Crystal & Space group & Case & Method & Remark & Result \\
\hline
SrAsF & Cmcm & - & DFT-PBEsol & doubtful: it relaxed to a cell whose proportions differ from the given one's by over 8% & DOS within ~0.4 eV of E$_{F}$ 0.161 states/eV per atom \\
orthorhombic Ag1 Mg2 Y1 & #63 & - & DFT-PBEsol & - & DOS within ~0.4 eV of E$_{F}$ 0.636 states/eV per atom \\
hexagonal Ag1 Ge2 La2 Pd1 & #187 & point defect N$_\text{i}^{0}$, 24 atoms per supercell & hybrid DFT (HSE06) & - & DOS within ~0.4 eV of E$_{F}$ 0.422 states/eV per atom \\
La2AuGa7 & P-4m2 & - & r²SCAN+SOC & - & DOS within ~0.4 eV of E$_{F}$ 0.268 states/eV per atom \\
rhombohedral Au1 Ba2 Ca1 & #160 & point defect Rb$_\text{Ba}$ (12-fold site), Rb doping level: 7.14% & r²SCAN+SOC & - & DOS within ~0.4 eV of E$_{F}$ 1.028 states/eV per atom \\
orthorhombic F1 Ni1 O2 & #20 & point defect O$_\text{i}^{0}$, 32 atoms per supercell & DFT (r2SCAN) & - & DOS within ~0.4 eV of E$_{F}$ 0.169 states/eV per atom; electron spin polarization in an energy window around E$_{F}$ 93.62 %; total spin moment m$_{s}$ of the cell 8 μ_B; largest local magnetic moment (spin contribution) 1.345 μ_B \\
rhombohedral Ba1 Mg1 Zn2 & #166 & point defect Ag$_\text{Mg}$, Ag doping level: 12.5% & DFT (r2SCAN) & - & DOS within ~0.4 eV of E$_{F}$ 0.656 states/eV per atom \\
monoclinic Ca1 P1 Pt3 & #6 & - & optB88-vdW & - & DOS within ~0.4 eV of E$_{F}$ 0.457 states/eV per atom \\
tetragonal Ca2 Pd1 Si3 Zn4 & #115 & point defect Na$_\text{Ca}$, 1/8 substitution & r²SCAN+SOC & - & DOS within ~0.4 eV of E$_{F}$ 0.307 states/eV per atom \\
tetragonal Ag1 Pd12 Sn3 & #123 & - & HSEsol & - & DOS within ~0.4 eV of E$_{F}$ 0.454 states/eV per atom \\
Fe2RuSn3 & Imma & - & DFT (r2SCAN) & - & DOS within ~0.4 eV of E$_{F}$ 0.553 states/eV per atom; electron spin polarization in an energy window around E$_{F}$ -23.72 %; largest local magnetic moment (spin contribution) 2.585 μ_B \\
tetragonal Ca1 La5 S8 & #82 & point defect Gd$_\text{La}$ (site 1 of 2), 1/10 substitution & DFT (r2SCAN) & - & DOS within ~0.4 eV of E$_{F}$ 0.596 states/eV per atom; electron spin polarization in an energy window around E$_{F}$ -13.78 %; total spin moment m$_{s}$ of the cell 7.425 μ_B; largest local magnetic moment (spin contribution) 7.130 μ_B \\
orthorhombic Mo3 Nb1 Ta4 & #47 & - & HSE12 & - & DOS within ~0.4 eV of E$_{F}$ 0.749 states/eV per atom \\
monoclinic C4 Mo1 W1 Zr2 & #10 & - & hybrid DFT (HSE06) & - & DOS within ~0.4 eV of E$_{F}$ 0.243 states/eV per atom \\
VMo & Fd-3m & - & HISS & - & DOS within ~0.4 eV of E$_{F}$ 0.761 states/eV per atom \\
Pt3PdNi2Si6 & Pmm2 & - & optB86b-vdW & - & DOS within ~0.4 eV of E$_{F}$ 0.274 states/eV per atom \\
trigonal Ba3 In1 O9 Ti2 & #164 & point defect V$_\text{Ba}^{0}$ (site 1 of 2), 30 atoms per supercell & hybrid DFT (HSE06) & - & DOS within ~0.4 eV of E$_{F}$ 0.104 states/eV per atom; electron spin polarization in an energy window around E$_{F}$ 84.58 %; total spin moment m$_{s}$ of the cell 2 μ_B; largest local magnetic moment (spin contribution) 0.859 μ_B \\
cubic S8 Sc6 Zr1 & #225 & point defect Zr$_\text{S}^{0}$ (5-fold site), 30 atoms per supercell & DFT (r2SCAN) & - & DOS within ~0.4 eV of E$_{F}$ 0.503 states/eV per atom \\
hexagonal As1 Au1 N2 Ti4 & #187 & point defect Sn$_\text{As}$, 1/4 substitution & hybrid DFT (HSE06) & - & DOS within ~0.4 eV of E$_{F}$ 0.407 states/eV per atom \\
YCu3Al2 & P6/mmm & neutral Al-on-Cu antisite, 54-atom cell & DFT-PBEsol & - & DOS within ~0.4 eV of E$_{F}$ 0.438 states/eV per atom \\
orthorhombic Ge11 Sn1 & #21 & point defect Sn$_\text{Ge}^{0}$ (site 5 of 5), 24 atoms per supercell & DFT (r2SCAN) & - & DOS within ~0.4 eV of E$_{F}$ 0.033 states/eV per atom \\
La4PoTe3 & Pm-3m & neutral Po vacancy, 32-atom cell & DFT (r2SCAN) & - & DOS within ~0.4 eV of E$_{F}$ 0.734 states/eV per atom \\
Heusler MnFe$_{2}$Si & - & - & r²SCAN-L & - & DOS within ~0.4 eV of E$_{F}$ 0.767 states/eV per atom; electron spin polarization in an energy window around E$_{F}$ 86.82 %; largest local magnetic moment (spin contribution) 2.468 μ_B \\
orthorhombic Ga1 Pt2 Ti1 & #59 & - & hybrid DFT (HSE06) & - & DOS within ~0.4 eV of E$_{F}$ 0.393 states/eV per atom \\